Simulation summary

compound & space group & system & functional & remark & result \\
\hline
CaSn2 & R-3m & In substituting for Sn (6-fold site), 25% In & HSE03 & - & DOS within ~0.4 eV of E_F 0.327 states/eV per atom \\
PtTe & R-3m & - & optB88-vdW & - & DOS within ~0.4 eV of E_F 0.458 states/eV per atom \\
Mo2TiHfN4 & C2/m & neutral Hf_Ti, 32-atom simulation cell & HSEsol & - & DOS within ~0.4 eV of E_F 0.295 states/eV per atom \\
CuIrCa2N & P4/mmm & - & BEEF-vdW & - & DOS within ~0.4 eV of E_F 0.365 states/eV per atom \\
HfNb3O8 & R-3m & - & HISS & - & DOS within ~0.4 eV of E_F 0.391 states/eV per atom \\
TiCu2Al & P4mm & neutral Al vacancy (site 2 of 3), 48-atom cell & r²SCAN & - & DOS within ~0.4 eV of E_F 0.441 states/eV per atom \\
Cr3Si-type PtNb3 & - & Mn_Pt, 1/8 substitution & vdW-DF2 & - & DOS within ~0.4 eV of E_F 1.050 states/eV per atom \\
TaC & P63/mmc & Zr substituting for Ta, 1 in 18 & r²SCAN & - & DOS within ~0.4 eV of E_F 0.339 states/eV per atom \\
Ga3Ni4Y2Si & P-4m2 & neutral Ni_Ga (4-fold site), 30-atom simulation cell & HSE06 & - & DOS within ~0.4 eV of E_F 0.491 states/eV per atom \\
In5GaAs2Sb4 & Pm & - & GGA-PBEsol & - & DOS within ~0.4 eV of E_F 0.485 states/eV per atom \\
hcp titanium & - & - & r²SCAN & doubtful: the average over energy may be far from the value at the Fermi level itself, and can even change the other way & DOS within ~0.4 eV of E_F 1.085 states/eV per atom \\
SnCu2MgSe4 & P-42m & - & HSEsol & doubtful: the average over energy may be far from the value at the Fermi level itself, and can even change the other way & DOS within ~0.4 eV of E_F 0.041 states/eV per atom \\
Mn5Si3-type Y5Si3 & - & Na_Y (15-fold site), 1/20 substitution & HSE03 & - & DOS within ~0.4 eV of E_F 0.489 states/eV per atom \\
Pd4Ni2Pt3 & Fmm2 & - & HISS & - & DOS within ~0.4 eV of E_F 0.352 states/eV per atom; spin polarization around the Fermi energy -34.12 %; highest spin moment of any atom 1.482 Bohr magnetons \\
Sr2RuPt3Ge4 & P-4m2 & Au substituting for Pt (4-fold site), 1 in 9 & HSE06 & - & DOS within ~0.4 eV of E_F 0.317 states/eV per atom \\
Zr3Hf3C2N4 & P3m1 & Ge_C (next to 6 Zr), 1/6 substitution & r²SCAN & - & DOS within ~0.4 eV of E_F 0.271 states/eV per atom \\
RhNi3Ge4 & Pm & - & r²SCAN & - & DOS within ~0.4 eV of E_F 0.308 states/eV per atom \\
Pd2InSb & P-6m2 & Mg substituting for In, 1 in 8 & GGA-PBEsol & - & DOS within ~0.4 eV of E_F 0.461 states/eV per atom \\
SnIn2Pd2RhY3 & Cm & neutral Rh_Pd, 27-atom simulation cell & r²SCAN & - & DOS within ~0.4 eV of E_F 0.615 states/eV per atom \\
La8Ge5Bi & I-4 & neutral La vacancy (10-fold site), 28-atom cell & rev-vdW-DF2 & doubtful: the average over energy may be far from the value at the Fermi level itself, and can even change the other way & DOS within ~0.4 eV of E_F 0.653 states/eV per atom \\
Sc4Ge3 & I-43d & Si_Ge, 1/12 substitution & r²SCAN & doubtful: the average over energy may be far from the value at the Fermi level itself, and can even change the other way & DOS within ~0.4 eV of E_F 0.475 states/eV per atom \\
ZnPt2ScSr & I-4m2 & neutral Pt_i, 25-atom simulation cell & HSE06 & - & DOS within ~0.4 eV of E_F 0.412 states/eV per atom \\
CrW4Ta3 & P4/mmm & vanadium at the W position (14-fold site), 1/16 substitution & GGA-PBEsol & - & DOS within ~0.4 eV of E_F 0.615 states/eV per atom \\
Au3Ni2Ti3 & P-62m & - & HSE06 & - & DOS within ~0.4 eV of E_F 0.463 states/eV per atom \\